| formula | space group | system | theory | remark | result |
|---|---|---|---|---|---|
| ordered Ga₀.₅Al₀.₅N | P3m1 | (11-20)-oriented surface, 7.9 Å slab | r2SCAN+D3(BJ) | - | ionization energy 5.93 eV |
| Ta₂ScYO₈ | P2 | hafnium-on-scandium substitution, 1 out of 4 | r2SCAN+rVV10 | doubtful: it includes the strain energy of another functional's geometry | substitution energy 1.80 eV |
| In₃Sc₄N₇ | C2/m | neutral indium vacancy (site 2 of 2), vs. pure elements, 42 atoms/cell | PET-OMat-S (machine-learned potential) | - | formation energy 3.46 eV |
| BiTeI (bismuth telluride iodide) | P3m1 | sheet, layer count 1 | PBE+D3(BJ) | - | cleavage energy 0.30 J/m² |
| HgCdSSe | R3m | (11-20)-oriented surface, 8.5 Å slab | SCAN | - | ionization energy 5.84 eV |
| O1-cobalt dioxide | P-3m1 | sheet, layer count 1 | r2SCAN+D3(BJ) | - | magnetic moment 0.33 μB per atom |
| lithium niobite (LiNbO₂) | - | nitrogen-on-oxygen substitution, 1 out of 16 | r2SCAN+D3(BJ)-ATM | - | substitution energy 3.24 eV |
| NbTiP₂ | Imm2 | - | PBE | - | bulk modulus 160 GPa |